{"compound": "MgZn5Ti12O30", "space_group": "P1", "method": "DFT (r2SCAN)", "bulk modulus K [GPa]": 183}
{"compound": "NbSbO4", "space_group": "Cc", "observed": "NbSbO4 (stibiocolumbite, Pna21): density 5.68 g/cm³ (calculated from unit cell, X-ray)", "method": "DFT (r2SCAN)", "crystallographic density D_x [g/cm3]": 5.62, "E_compound − E_competing phases [meV per atom]": 6, "cohesive energy of the solid [eV/atom]": 5.66}